Ge(110), with one H on each top Ge atom, etch step (*Ge)(*GeH)Ge(OH)2 + H2O(g) + NH3(g) → (*Ge)Ge(OH)3 + *GeH2 + NH3(g) (H2O breaking the Ge-Ge chain bond, with NH3 as the proton's relay; once the site has reacted with 1 H2O), 1.36 nm² cell | rev-vdW-DF2//r²SCAN+rVV10 (remark: r2SCAN+rVV10 missed its lab check on barriers) | barrier height ΔE‡ above the adsorbed pre-reaction complex: 1.58 eV | barrier height relative to the separated reactants: 0.62 eV | reverse barrier height measured from the adsorbed product state: 0.28 eV
amorphous SiO2 with 4.1 F per nm², etch step (*O)2SiF2 + H2O(g) → (*O)SiF2(OH) + *OH (H2O breaking the Si-O back bond; once the site has reacted with 1 HF), at the Si that starts bonded to F at 1.56, F at 1.57, O at 1.60 and O at 1.60 Å, whose 1.60 Å bond breaks, 1.45 nm² cell | rev-vdW-DF2//r²SCAN+rVV10 (remark: r2SCAN+rVV10 missed its lab check on barriers; one patch of a glass that a learned potential made; one site of one small amorphous model; the surface is metastable, as it has a lower form) | barrier height ΔE‡ above the adsorbed pre-reaction complex: 1.05 eV | barrier height relative to the separated reactants: 0.65 eV | reverse barrier: 1.04 eV